Computed values

Calculations on the reaction O-H* + Hf(MeCp)2Me(OMe) → O-Hf(MeCp)2Me* + MeOH (Hf(MeCp)2Me(OMe) = methoxo(methyl)bis(methylcyclopentadienyl)hafnium) at a full inhibitor layer of trimethoxy(propyl)silane (bound by Si(nPr)(OMe)3 + H* → SiC5H13O2* + CH4O; 2.8 per nm²), less one molecule per cell, on amorphous SiO2 with 4.1 OH per nm² (1.45 nm² cell) with r²SCAN+rVV10 (remark: not checked against measurements; one patch of a glass that a learned potential made; the slab has a lower form) yield a transition-state energy relative to the separated reactants of -0.04 eV, a surface reaction barrier starting from the adsorbed state of 0.84 eV, a change in transition-state energy due to the inhibitor (inhibited − uninhibited, most favorable site on each) of 0.77 eV and a reaction energy between isolated reactants and isolated products of -0.03 eV.